When the orthorhombic ordered CdS₀.₆Se₀.₄ (100) surface (Immm) (thickness t = 3.9 Å) is calculated with DFT-HSE06, the theoretical direct band gap is 2.599 eV.
We ran r2SCAN+rVV10 on Zn incorporated on the Al sublattice in cubic Y₃AlN (Pm3̄m) (1 out of 7) and found that its energy of substitution is 0.51 eV.
We ran DFT-r2SCAN on Zn incorporated on the Al sublattice in G-phase MnAl₁₂ (1 out of 24) and found that its a-axis length is 7.410 Å, its average distance from the dopant site to its 11 nearest neighbors is 2.756 Å and its relative change in mean atomic volume is -0.374 %.
When the monoclinic RhAsTe (010) surface (P2₁/c) (thickness t = 12.3 Å) is calculated with DFT-r2SCAN, the specific surface energy is 1.04 J m⁻².
When a (100) film of SrZn₂As₂ (slab thickness of about 8 Å, indexed in the ordered cell, As atoms nearest the surface replaced with Sb) is calculated with DFT-r2SCAN, the WF is 3.69 eV.
When Fe incorporated on the Ge sublattice in tetragonal NaGaGeS₄ (I4̄) (1 out of 4) is calculated with WC, the total spin moment per cell is 4 μB and the largest on-site spin moment is 2.816 μB.
We ran DFT-r2SCAN on tetragonal ordered FeNi₅As₀.₅P₀.₅ (I4/mmm) and found that its net spin moment is 0.73 μ_B/atom.
When orthorhombic Ni₄Cu₂Ag₂InSn₃ (Imm2) is calculated with MACE-MPA-0 (machine-learned potential), the maximum zone-centre vibrational frequency of the computational cell is 232.9 cm⁻¹ and the alloy formation enthalpy from the Amm2 parent compounds Ni₂CuAgIn₂ and Ni₂CuAgSn₂ is -5.494 meV atom⁻¹.
We ran DFT-HSE06 on monoclinic RhSi₂ (C2/m) and found that its average DOS within approximately ±0.4 eV of the Fermi level is 0.194 states/eV per atom.
We ran DFT-r2SCAN on neutral antisite Ni on the Ge sublattice (10-fold site) in hexagonal Ni₇Ge₄ (P6̄m2) (simulation box of 33 atoms) and found that its average DOS within approximately ±0.4 eV of the Fermi level is 0.591 states/eV per atom.
We ran vdW-DF2 on the tetragonal LaTaO₄ (001) surface (I4₁/a) (thickness t = 11.5 Å) and found that its ionization energy is 7.29 eV.
When As incorporated on the Sn sublattice (site 2 of 2) in rhombohedral Sn₃Te₄ (R3̄m) (1 out of 12) is calculated with DFT (LDA) (remark: doubtful: it includes the strain energy of another functional's geometry), the energy of substitution is 0.67 eV.
We ran AM05 on Sn incorporated on the In sublattice in tetragonal ordered InP₀.₂₅As₀.₂₅Sb₀.₅ (I4̄2m) (1 out of 16) (remark: doubtful: it includes the strain energy of another functional's geometry) and found that its energy of substitution is 0.34 eV.
When hexagonal CaPdO₃ (P6₃22) is calculated with optB88-vdW (remark: doubtful), the conduction-band effective mass is 2.05 m0.
When In incorporated on the Cd sublattice (site 5 of 5) in monoclinic Cd₅HgSe₅Te (Cm) (1 out of 15) is calculated with DFT-PBEsol, the theoretical E_gap (HOMO-LUMO) is 0.000 eV.
When the orthorhombic TiCoNi₂Al₂ (010) surface (Cmmm) (thickness t = 18.6 Å) is calculated with optPBE-vdW (remark: doubtful: it includes the strain energy of another functional's geometry), the specific surface energy is 1.42 J m⁻².
We ran DFT-HSE06 on tetragonal Zr₄Pd₃PtIn₈ (I4/mmm) and found that its average DOS within approximately ±0.4 eV of the Fermi level is 0.356 states/eV per atom.
We ran HSE12 on the orthorhombic Fr₂Te₃ (110) surface (Cmc2₁) (thickness t = 6.9 Å) and found that its theoretical band gap Eg is 2.23 eV.
We ran SCAN+rVV10 on the tetragonal ordered Hf₀.₅Zr₀.₅SnS₄ (100) surface (I4̄m2) (thickness t = 12.5 Å) and found that its ionization energy is 6.27 eV.
We ran BEEF-vdW on a (100) film of WRh2Cu (about 8 Å thick ({110} on the underlying tetragonal axes), with Ag for the outermost Cu) and found that its average DOS within approximately ±0.2 eV of the Fermi level is 1.018 states/eV per atom.
When Ba2Pt3ZnSi4 (P-4m2) is calculated with DFT-PBEsol, the average DOS within approximately ±0.4 eV of the Fermi level is 0.470 states/eV per atom.
When neutral antisite Sn on the Ga sublattice (site 3 of 4) in tetragonal Ca₂AgGa₆Sn (P4̄m2) (simulation box of 30 atoms) is calculated with SG4, the average DOS within approximately ±0.4 eV of the Fermi level is 0.281 states/eV per atom.
We ran DFT-r2SCAN on neutral antisite Al on the Ge sublattice in hexagonal Zr₃CuAl₃Ge₂ (P6̄2m) (simulation box of 27 atoms) and found that its average DOS within approximately ±0.4 eV of the Fermi level is 0.349 states/eV per atom.
When the (110) surface of Zn2ZrGe2 (Cmcm) (11.2 Å film) is calculated with DFT-r2SCAN, the average DOS within approximately ±0.2 eV of the Fermi level is 0.368 states/eV per atom.